| Formula | Space group | Case | Functional | Remark | Valence band maximum below the vacuum level [eV] | lab value |
|---|---|---|---|---|---|---|
| R8 germanium(10$\bar{1}$0) slab | - | film thickness: 9.4 Å, termination: H | r²SCAN | - | 4.65 | - |
| PbSbAsO$_6$(11$\bar{2}$0) slab | No. 149 | slab thickness = 10.3 Å | LDA | - | 7.43 | - |
| Sb$_3$GaSe$_2$S$_2$Te$_2$ | - | sheet | LDA | doubtful | 5.09 | - |
| wurtzite CdTe | P63mc | (11-20) surface, 13.8 Å film | PBE+D3(BJ) | - | 5.31 | CdTe (F-43m): ionisation energy 5.7 eV |
| In4GaSb5 | I-4m2 | (100) surface, 9.3 Å film | HSE | - | 4.86 | - |
| Ga$_2$GeSiO$_7$(010) slab | No. 8 | slab thickness = 8.2 Å | GGA-PBEsol | - | 7.76 | - |
| wurtzite aluminum arsenide(11$\bar{2}$0) slab | - | slab thickness = 4.0 Å | PBE0@PBE | - | 6.52 | AlAs (F-43m): ionisation energy 6 eV |
| ZrNCl | R-3m | sheet, 1 layer | r2SCAN+D3(BJ) | - | 6.92 | - |
| SiSeS | - | sheet | GGA-PBEsol | - | 6.22 | - |
| (11-20)-oriented trigonal AsBrCd2 surface | P3m1 | 6.7 Å film | PBEsol+D3(BJ) | - | 5.30 | - |
| AgP$_2$BiS$_6$ | - | sheet | r²SCAN | doubtful | 6.51 | - |
| monoclinic gallium oxide(100) slab | - | slab thickness = 11.9 Å | GGA-PBE | - | 7.16 | - |
| MgScAlO4 | R3m | (11-20) surface, 4.9 Å film | r²SCAN | - | 5.65 | - |
| wurtzite GaSb | P63mc | (10-10) surface, 3.7 Å film | HSE06@PBE | - | 5.24 | GaSb (F-43m): ionisation energy 4.91 eV |
| boehmite (HAlO$_2$) | No. 36 | sheet, layer count 3 | r2SCAN+rVV10 | - | 6.07 | - |
| ZnCd$_2$MgS$_4$(11$\bar{2}$0) slab | No. 156 | slab thickness = 4.0 Å | GGA-PBEsol | - | 6.34 | - |
| hexagonal lanthanum oxide(0001) slab | No. 164 | slab thickness = 6.0 Å | GGA-PBEsol | - | 5.63 | - |
| In2GaNAs2 | Imm2 | (100) surface, 7.8 Å film | WC | - | 4.90 | - |
| InAlSb2 | P3m1 | (11-20) surface, 6.7 Å film | SCAN | - | 5.14 | - |
| Zn2SSe | R3m | (11-20) surface, 3.9 Å film | HSE06@PBE | - | 6.68 | - |
| Zn$_2$Mg$_3$O$_5$(001) slab | No. 71 | slab thickness = 15.0 Å | PBE0@PBE | - | 6.10 | - |
| theta-alumina(100) slab | No. 12 | slab thickness = 11.6 Å | r²SCAN | - | 7.23 | - |
| PdSeS(010) slab | No. 14 | slab thickness = 5.7 Å | GGA-PBEsol | - | 5.22 | - |
| BiSbS$_3$ | No. 8 | sheet, layer count 2 | HSE06@PBE | - | 6.36 | - |